DFT results

1. amorphous Si3N4 with 4.3 NH2 and 4.3 NH per nm², MoCl5 adsorbed on a full inhibitor layer of hexafluoroacetylacetone (enol) (bound by Hhfac + NH2* → C5HO2F6* + NH3; 1.7 per nm²), 1.16 nm² cell, gas at 10 Pa: transition-state theory on rev-vdW-DF2//r²SCAN+rVV10 (remark: not checked against measurements; one patch of a glass that a learned potential made; the slab has a lower form; with estimated vibrations) common logarithm of the fraction of sites occupied by the intact molecule at equilibrium at 400 °C, disregarding reactions -9.9
2. ordered In0.75Al0.25As (P-43m), point defect Cr_Al, alloy with an ordered atomic arrangement: r²SCAN+rVV10 with HSE06 band edges (remark: unreliable, as a larger cell changes the relaxation energy greatly; this method missed its lab check on levels) reorganization energy for electron capture by the q = +1 defect 0.18 eV, ⟨ħω⟩ (e⁻ capture, initial q = +1) 21 meV